Task: estimate the r²SCAN result for a Si vacancy with added H near the interface of amorphous SiO2 on amorphous InGaZnO4 (1.8 Å into the amorphous SiO2 from interface 1) (remark: one site in one model; one charge is only metastable; includes a wider rearrangement of the stack; a broken-symmetry spin state; the same calculation in HSE06 missed its lab check).
Answer: trap energy ET − EV for the +2/+1 transition, with respect to the a-InGaZnO4 valence band -0.81 eV

Task: estimate the HISS result for interstitial O near the interface of amorphous Al2O3 on amorphous InGaZnO4 (3.0 Å into the amorphous InGaZnO4 from interface 2, bonded to 1 In + 1 O + 1 Zn at charge 0, bonded to 1 Al + 2 In + 1 Zn at charge -2) (remark: one site in one model; a metastable level in HSE06; includes a wider rearrangement of the stack; not converged with the cell's size; its depth differs with its charge; the same calculation in HSE06 missed its lab check).
Answer: trap energy ET − EV for the -1/-2 transition, with respect to the a-InGaZnO4 valence band 1.46 eV